Crystal  Symmetry  Theory  Result
elpasolite Cs2NaBiF6  Fm-3m  hybrid DFT (HSE06)  calculated smallest direct gap 6.695 eV
Cs$_{2}$FBr  P4/mbm, tetragonal  DFT (PBEsol)  cell length a 8.241 Å; unit-cell parameter c 4.002 Å; ρ$_{calc}$ 4.457 g/cc; nearest-neighbor distance averaged over all atoms 3.038 Å